Computed values

| Formula | Symmetry | Case | Theory | Result |
|---|---|---|---|---|
| WMo2 | Fd-3m | - | r2SCAN+rVV10 | density of states within about 0.2 eV of the Fermi level 1.202 states/eV per atom |
| Pd4Ag3 | I4/mmm | - | HISS | density of states within about 0.2 eV of the Fermi level 0.326 states/eV per atom |
| Si2GeSn | P3m1 | under 1.5 GPa pressure | GGA-PBEsol | density of states within about 0.2 eV of the Fermi level 0.157 states/eV per atom; mean Fermi velocity 3.969 10⁵ m/s |
| In2Te | P-3m1 | - | HSE12s | density of states within about 0.2 eV of the Fermi level 0.289 states/eV per atom; mean Fermi velocity 8.289 10⁵ m/s |